{"compound": "Hf3Ge2SiN8", "space_group": "R3m", "method": "SevenNet-0 (machine-learned potential)", "mean atomic volume [Å³ per atom]": 11}
{"compound": "SrPtBr6", "space_group": "R-3", "method": "PBE0-1/3", "theoretical band gap E_g [eV]": 3.8}
{"compound": "K3NaAu2As2", "space_group": "Pm", "system": "at 4 GPa", "method": "r²SCAN", "mean atomic volume [Å³ per atom]": 25}
{"compound": "C4H24Cl2N8NiO8Te4", "space_group": "P-1", "method": "PBEsol+SOC", "total magnetic moment per atom [μB/atom]": 0.0}
{"compound": "Ti5Cu6Al", "space_group": "Immm", "system": "+1.6% equibiaxial strain in (010)", "method": "HSE", "DOS within ~0.4 eV of E_F [states/eV per atom]": 0.456, "spin polarization near the Fermi level [%]": -3.83, "largest local spin magnetic moment μ_spin [μB]": 1.114}
{"compound": "Sc2ZrNiCu2Al3", "space_group": "Amm2", "system": "+2.25% equibiaxial strain in (100)", "method": "r²SCAN", "distance from scandium to the furthest atom in its first coordination sphere [Å]": 3.029, "lattice strain Δd/d_0 of the (100) planes [%]": -3.520}
{"compound": "ordered Hf0.5Ti1.5Sn", "space_group": "P3m1", "method": "optB88-vdW", "remark": "doubtful: it includes the strain energy of another functional's geometry", "energy relative to the ordered P-6m2 structure [meV atom⁻¹]": -37.64}
{"compound": "Ru2Ni", "space_group": "Pnma", "system": "at the lattice parameters of Co2Ni", "method": "GGA-PBEsol", "DOS within ~0.4 eV of E_F [states/eV per atom]": 0.896}
{"compound": "CdHg5SSe5", "space_group": "P3m1", "method": "SOGGA11", "remark": "doubtful: the gap is so narrow that the bands may be inverted", "directional harmonic mean hole mass ⟨1/m_h*⟩⁻¹ [m_e]": 0.113}
{"compound": "C10H10Br2N2", "space_group": "P-1", "system": "at 2 GPa", "method": "rVV10", "remark": "without LO-TO splitting", "highest phonon wavenumber at q = 0 (without LO–TO splitting) [cm⁻¹]": 3162}
{"compound": "Ca2BiScS5", "space_group": "Cmc21", "system": "pressure: 6 GPa", "method": "HSE", "theoretical direct gap E_g,dir [eV]": 2.816}
{"compound": "Nb5MoCo4", "space_group": "P4/mmm", "method": "GGA-PBEsol", "mean atomic volume [Å³ per atom]": 14}
{"compound": "CrPd6Zn", "space_group": "P4/mmm", "system": "120° magnetic spiral", "method": "AM05", "remark": "doubtful", "energy relative to the ferromagnetically initialized state [meV per Cr atom]": -37.02}
{"compound": "Pd2In3", "space_group": "P-3m1", "system": "-1% biaxial strain in the (10-10) plane", "method": "PET-OMAD-S (machine-learned potential)", "mean atomic volume [Å³ per atom]": 19}
{"compound": "Al5Sb3Se3", "space_group": "Pmm2", "method": "r²SCAN", "mean atomic volume [Å³ per atom]": 28}
{"compound": "K2NaLaF6", "space_group": "I4/m", "system": "+1.5% equibiaxial strain in (001)", "method": "r²SCAN", "theoretical direct gap E_g,dir [eV]": 7.165}